crystal, symmetry, system, theory, remark, result
tetragonal PbTiO3(001) film (space group P4mm) between two short-circuited SrO-terminated SrRuO3(001) electrodes, -, "17 cation planes thick, ending in TiO2, cubic perovskite SrRuO3 strained to fit the film, abrupt single-domain model, with Sn in place of all the outermost cations at its top interface, polarized toward the top interface, planes counted from the interface that the polarization points away from", r2SCAN+rVV10, not checked against measurements, N(E_F) in cation plane 1 0.010 per eV per cation; N(E_F) in cation plane 2 0.0017 per eV per cation; N(E_F) in cation plane 3 0.00017 per eV per cation; N(E_F) in cation plane 4 4.8e-05 per eV per cation; N(E_F) in cation plane 5 1.2e-05 per eV per cation; N(E_F) in cation plane 6 1.2e-06 per eV per cation
the reaction CNH2* → NH2* + C* on Mo(110), -, -, rev-vdW-DF2, this method missed its lab check, energy barrier for the surface reaction from the adsorbed initial state 1.04 eV
single F-for-O substitution in an amorphous InGaZnO4 model obtained by cooling at 270 K ps⁻¹, -, "site: O, original first shell: 3 Zn at 1.89/1.95/2.10 Å + 1 In at 2.17 Å", HSE06 (relaxed in HSE06), a learned potential made the glass; not checked against measurements; one site in one model, "O vacancy filling energy relative to ½F2 (q = 0 empty, q = +1 filled, E_F at the CBM, negative if exothermic) -3.75 eV; O vacancy filling energy relative to ½F2 (q = +2 empty, q = +1 filled, E_F at the CBM, negative if exothermic) -4.46 eV"
the reaction SiH2N(CH3)2* → N(CH3)2* + SiH2* on Si-terminated CoSi2(111), -, -, r2SCAN+rVV10//rev-vdW-DF2, not checked against measurements, reaction energy with each species adsorbed separately 0.21 eV
beta-Si3N4, -, "O interstitial complexed with the O interstitial (O_i–O_i), energetically preferred configuration in each charge state", DD-r2SCAN, the supercell may bias an open shell's anisotropy; not checked against measurements, "P_min (q = -1, E_F at VBM), lowest principal value of the elastic dipole tensor P_ij (P > 0 for expansion) 7.8 eV; median eigenvalue of P_ij for q = -1 and E_F = E_v (positive = lattice expansion) 19.4 eV; largest elastic dipole eigenvalue at charge -1, Fermi energy at the valence-band maximum (positive if the lattice expands) 30.8 eV"
"W_4 on β-Mo2N-structured tetragonal W2N(001), bare surface", -, -, GGA-PBEsol, "the surface is metastable, as it has a lower form; the same calculation in r2SCAN+rVV10 missed its lab check; reactions weren't searched for, so a lower one may exist", relative energy of the surface-bond-cleaving geometry versus the lowest-lying intact geometry -3.55 eV
polar o-phase of ZrO2 (Pca2₁), -, "(111)-oriented film under +3% epitaxial (biaxial) strain, coherent polarization switching through the tetragonal phase", r2SCAN+rVV10, "this method missed its lab check; the tetragonal structure is no minimum here, so the path may pass by others; real films switch at far lower fields", "ideal coercive field from the steepest point of the switching energy profile, forward 4.8 MV/cm; E_c,int from the path's maximum slope, backward direction 4.8 MV/cm"
a-Al2O3 (7.2 OH/nm²), -, "reaction Mo(CO)6 → Mo(CO)5* + CO at a full inhibitor layer of benzenethiol (bound by PhSH + OH* → C6H5S* + H2O; 2.7 per nm²), 1.11 nm² slab cell, gas phase at 10 Pa", transition-state theory on ωB97M-V//r2SCAN+rVV10, not checked against measurements; an unconfirmed saddle; one patch of a glass that a learned potential made; the slab has a lower form; with estimated vibrations, "log10 of the first-order rate constant for reaction of the adsorbed species, in s⁻¹, at 250 °C -13.1"
gaseous ZrHCl, -, name: chlorohydridozirconium, ωB97M-V//ωB97X-D3(BJ), -, ground-state 2S + 1 value 3
AlN(0001) surface terminated by NH2 on three quarters of the top Al and by NH3 on the remaining quarter, -, "reaction N-H* + Hf(NEtMe)4 → N-Hf(NEtMe)3* + HNEtMe (Hf(NEtMe)4 = tetrakis(ethylmethylamido)hafnium), 1.00 nm² slab cell, gas phase at 10 Pa", transition-state theory on rev-vdW-DF2//r2SCAN+rVV10, this method missed its lab check on sticking probabilities; crowded by its periodic images; the polar slab has an unscreened field, "log10(net TOF / s⁻¹) at 150 °C, without competing reactions -7.4; log10(net TOF / s⁻¹) at 250 °C, without competing reactions -6.9; log10(net TOF / s⁻¹) at 350 °C, without competing reactions -6.6; log10(net TOF / s⁻¹) at 450 °C, without competing reactions -6.3"
gaseous BeBr2, -, name: beryllium dibromide, ωB97M-V//ωB97X-D3(BJ), -, "E(cation, optimized) − E(cation, neutral geometry) -0.02 eV"
cubic Cu, "Fm-3m, No. 225", "suspended (100)-oriented film, 1.07 nm in thickness,, 6-atomic-layer slab, ordered O adsorption on the top side at a coverage of 7.8 × 10¹⁴ atoms/cm²", RPBE on rescaled r2SCAN geometries, this method missed its lab check on elements' work functions, average work function of the top and bottom surfaces 4.70 eV